{"formula": "gaseous BMeF", "case": "name: fluoro(methyl)boron", "xc": "ωB97M-V//ωB97X-D3(BJ)", "B 2p character of the orbital vacated on vertical ionization [%]": 43, "B 2s character of the orbital vacated on vertical ionization [%]": 26, "F 2p character of the orbital vacated on vertical ionization [%]": 9, "C 2p character of the orbital vacated on vertical ionization [%]": 6, "H 1s character of the orbital vacated on vertical ionization [%]": 6, "proportion of the orbital vacated on vertical ionisation lying outside the occupied shells of the free atoms [%]": 9}
{"formula": "gaseous BH(OMe)", "case": "name: hydrido(methoxo)boron", "xc": "ωB97M-V//ωB97X-D3(BJ)", "B 2p character of the orbital vacated on vertical ionization [%]": 52, "B 2s character of the orbital vacated on vertical ionization [%]": 22, "O 2p character of the orbital vacated on vertical ionization [%]": 10, "H 1s character of the orbital vacated on vertical ionization [%]": 6, "proportion of the orbital vacated on vertical ionisation lying outside the occupied shells of the free atoms [%]": 9, "root-mean-square orbital radius r_rms of the electron removed by vertical ionization [angstrom]": 1.4}
{"formula": "gaseous BCl2(NMe3)", "case": "name: dichloro(trimethylamine)boron", "xc": "ωB97M-V//ωB97X-D3(BJ)", "B 2p character of the orbital vacated on vertical ionization [%]": 46, "Cl 3p character of the orbital vacated on vertical ionization [%]": 22, "B 2s character of the orbital vacated on vertical ionization [%]": 16, "proportion of the orbital vacated on vertical ionisation lying outside the occupied shells of the free atoms [%]": 11, "root-mean-square orbital radius r_rms of the electron removed by vertical ionization [angstrom]": 1.7}
{"formula": "gaseous BMe(PH3)", "case": "name: methyl(phosphine)boron", "xc": "ωB97M-V//ωB97X-D3(BJ)", "remark": "a ground state's spin is unsure", "B 2p character of the orbital vacated on vertical ionization [%]": 57, "H 1s character of the orbital vacated on vertical ionization [%]": 24, "P 3p character of the orbital vacated on vertical ionization [%]": 7, "proportion of the orbital vacated on vertical ionisation lying outside the occupied shells of the free atoms [%]": 11, "root-mean-square orbital radius r_rms of the electron removed by vertical ionization [angstrom]": 1.7}
{"formula": "gaseous BMe(OH)", "case": "name: hydroxo(methyl)boron", "xc": "ωB97M-V//ωB97X-D3(BJ)", "B 2p character of the orbital vacated on vertical ionization [%]": 46, "B 2s character of the orbital vacated on vertical ionization [%]": 24, "O 2p character of the orbital vacated on vertical ionization [%]": 9, "H 1s character of the orbital vacated on vertical ionization [%]": 6, "proportion of the orbital vacated on vertical ionisation lying outside the occupied shells of the free atoms [%]": 9, "root-mean-square orbital radius r_rms of the electron removed by vertical ionization [angstrom]": 1.5}